Simulation summary

F5Fr2Zn (P4/mmm) was studied in r²SCAN (remark: doubtful: the average over energy may be far from the value at the Fermi level itself, and can even change the other way), where its density of states within about 0.2 eV of the Fermi level equals 0.880 states/eV per atom.

LiMgNaSe2 (I-4m2) was studied in TM, where its electron effective mass equals 0.22 electron masses.

Within PET-OMAD-S (machine-learned potential), wurtzite GaP (P63mc) (+1% biaxial strain in the (11-20) plane) is found to have an energy relative to the unstrained cell of 2.094 meV/atom and a mean in-plane stress, positive in tension of 1.626 GPa.

Ge2HfO8Ti (Pmmm) was studied in DD-RSH-CAM, where its calculated band gap equals 4.23 eV.

AlPdZr (P63/mmc) was studied in HSE (remark: doubtful: it includes the strain energy of another functional's geometry), where its formation energy equals -0.80 eV per atom.

Within OFR2, CaGaIr2Y (Imm2) is found to have a volume of 19.8 Å³ per atom.

BiSb3Te4S2 (Pm) was studied in rVV10, where its volume equals 31.5 Å³ per atom.

Within GFN1-xTB (tight binding), MoS4W (P-6m2) (remark: doubtful: it relaxed to a cell whose proportions differ from the given one's by over 8%) is found to have a highest zone-centre vibration of the computed cell of 444.9 cm⁻¹.

Cl2FK (P4/mmm) was studied in RPA@r²SCAN, where its formation energy equals -1.49 eV per atom.

Within MACE-MPA-0 (machine-learned potential), Co3HfSc2 (P4/mmm) is found to have a highest zone-centre vibration of the computed cell of 260.0 cm⁻¹.

Within r²SCAN, Bi2IrLiO6 (R3) ((11-20) in-plane biaxial strain of -1.2%) is found to have a density of states within about 0.2 eV of the Fermi level of 0.422 states/eV per atom, an energy relative to the unstrained cell of 1.492 meV/atom and a mean in-plane stress, positive in tension of -1.517 GPa.

Within HSE06+BSE, cristobalite-type NOP (I212121) (-3% (010) biaxial strain, out-of-plane dimension fixed) is found to have a binding energy of the lowest direct exciton of 0.966 eV, an energy of the lowest bright exciton of 6.177 eV and a refractive index at 589 nm with excitons of 1.895.

CdHg4SeTe4 (R3m) was studied in N12, where its formation energy equals -0.19 eV per atom.

Pd4Se (P-421c) ((001) in-plane biaxial strain of -3%) was studied in GGA-PBEsol, where its density of states within about 0.2 eV of the Fermi level equals 0.438 states/eV per atom, its energy relative to the unstrained cell equals 12.22 meV/atom and its mean in-plane stress, positive in tension equals -3.921 GPa.

TaNb3W2C3 (P3m1) was studied in GGA-PBEsol, where its lowest optical phonon at the zone centre (negative if imaginary) equals 60.60 cm⁻¹, its resistivity from phonons at 300 K (in the basal plane) equals 19.92 μΩ cm, its resistivity from phonons at 300 K (along c) equals 19.88 μΩ cm, its electron-phonon coupling constant λ equals 0.344 and its electrons' mean free path at 300 K equals 7.785 nm.

LuScIn (P4/nmm) was studied in PET-OMAD-S (machine-learned potential) (remark: without LO-TO splitting), where its highest zone-center phonon equals 221 cm⁻¹.

Ag2SeSrTe (P3m1) was studied in r²SCAN, where its electron effective mass equals 0.14 electron masses.

Within HISS+SOC, PtTe (Cmcm) is found to have a calculated band gap of 0.00 eV. In the lab, PtTe (orthorhombic) shows a band gap of 0 eV (a metal, no gap).

AlB2P3 (P3m1) was studied in rMS-RPBEl, where its volume equals 14.6 Å³ per atom.

Al2PSb (P-4m2) ((110) in-plane biaxial strain of -1%) was studied in GLLB-SC, where its calculated band gap equals 1.29 eV.

SeSn5Te4 (C2/m) was studied in optB88-vdW (remark: doubtful: it includes the strain energy of another functional's geometry), where its formation energy equals -0.35 eV per atom.

CdO6PtSn2 (Cmmm) (uniaxially strained by +0.75% along [001]) was studied in HSE, where its energy relative to the unstrained cell equals 0.539 meV/atom and its uniaxial stress, positive in tension equals 1.883 GPa.

Within GGA-PBEsol, ReTi (Pm-3m) is found to have a formation energy of -0.39 eV per atom.

Within HSE, Ag2FrRbTe2 (P-3m1) (shear strain of +3.38% between the [11-20] and [1-100] directions) is found to have a lowest optical phonon at the zone centre (negative if imaginary) of 32.15 cm⁻¹.